When the V<sub>Ta</sub><sup>×</sup> defect (site 1 of 2) in TaMoN<sub>2</sub> (P3m1, no. 156) (supercell size: 32 atoms, reference: pure elements) is calculated with DFT-PBE, the E<sub>f</sub> is 3.15 eV.
We ran PET-OMat-S (machine-learned potential) on a neutral Si vacancy (next to 1 Ge and 3 Sn) in Sn2GeSi (P3m1) (32-atom cell, from the pure elements) and found that its E<sub>f</sub> is 1.18 eV.
When the V<sub>Rh</sub><sup>×</sup> defect in CsCl-type MgRh (Pm-3m, no. 221) (Mg-rich environment, 32 atoms per supercell) is calculated with DFT-PBE, the E<sub>f</sub> is 0.22 eV.
When the Si<sub>C</sub><sup>×</sup> defect (site 3 of 5) in 15R-silicon carbide (Si-rich environment, 40 atoms per supercell) is calculated with revPBE+D3(BJ) (remark: doubtful: it includes the strain energy of another functional's geometry), the E<sub>f</sub> is 4.05 eV.
We ran PET-OMat-S (machine-learned potential) on the V<sub>Ga</sub><sup>×</sup> defect (4-fold site) in ordered MgGa<sub>1.5</sub>Al<sub>0.5</sub>O<sub>4</sub> (Imm2, no. 44) (supercell size: 28 atoms, reference: pure elements) and found that its E<sub>f</sub> is 9.20 eV.
We ran PET-OMat-S (machine-learned potential) on the V<sub>Se</sub><sup>×</sup> defect in MoSeTe (P-3m1, no. 164) (biaxially strained by +1.2% in the (0001) plane (ordered-cell indices), supercell of 24 atoms, chemical potentials of the pure elements) (remark: doubtful: it includes the strain energy of another functional's geometry) and found that its E<sub>f</sub> is 3.12 eV.
When the V<sub>Cu</sub><sup>×</sup> defect in CuRh<sub>2</sub>Se<sub>4</sub> (I4<sub>1</sub>/amd, no. 141) (supercell size: 28 atoms, reference: pure elements) is calculated with DFT-r2SCAN, the E<sub>f</sub> is 0.94 eV.
We ran PW91 on the V<sub>Br</sub><sup>×</sup> defect in ordered AgBr<sub>0.75</sub>Cl<sub>0.25</sub> (Pm-3m, no. 221) (supercell size: 32 atoms, reference: pure elements) (remark: doubtful: it includes the strain energy of another functional's geometry) and found that its E<sub>f</sub> is 1.71 eV.
When the V<sub>Tl</sub><sup>×</sup> defect (next to 2 In, 6 Tl and 4 Y) in Y<sub>2</sub>Tl<sub>5</sub>In (I4/mmm, no. 139) (supercell size: 32 atoms, reference: pure elements) is calculated with DFT-r2SCAN, the E<sub>f</sub> is 0.51 eV.
When the Te<sub>Sb</sub><sup>×</sup> defect (site 1 of 3) in BiSb<sub>3</sub>Te<sub>6</sub> (P1, no. 1) (supercell size: 30 atoms, reference: pure elements) is calculated with PET-OMAD-S+D3(BJ) (machine-learned potential), the E<sub>f</sub> is 0.50 eV.
When the V<sub>Nb</sub><sup>×</sup> defect in ZrNbO<sub>4</sub> (P-4m2, no. 115) (supercell size: 24 atoms, reference: pure elements) is calculated with DFT (LDA) (remark: doubtful), the E<sub>f</sub> is 3.29 eV.
When the In<sub>i</sub><sup>×</sup> defect in InAl<sub>2</sub>Sb<sub>3</sub> (P3m1, no. 156) (supercell size: 36 atoms, reference: pure elements) is calculated with DFT-PBEsol (remark: doubtful), the E<sub>f</sub> is 1.56 eV.
When the V<sub>Ru</sub><sup>×</sup> defect in RuGe (Pm-3m, no. 221) (Ru-rich environment, 32 atoms per supercell) is calculated with vdW-DF (remark: doubtful: it includes the strain energy of another functional's geometry), the E<sub>f</sub> is 0.42 eV.
When the V<sub>Se</sub><sup>×</sup> defect (site 1 of 4) in Cd<sub>5</sub>ZnSe<sub>6</sub> (R3, no. 146) (supercell size: 24 atoms, reference: pure elements) is calculated with DFT-PBE, the E<sub>f</sub> is 2.69 eV.
When the V<sub>Be</sub><sup>×</sup> defect (site 1 of 3) in Be<sub>12</sub>Pt (I4/mmm, no. 139) (Pt-rich environment, 52 atoms per supercell) is calculated with DFT-PBE, the E<sub>f</sub> is 0.07 eV.
When a neutral As-on-Al antisite (site 2 of 4) in Al4BAs5 (R3m) (40-atom cell, from the pure elements) is calculated with MACE-MPA-0+D3(BJ) (machine-learned potential), the E<sub>f</sub> is 1.79 eV.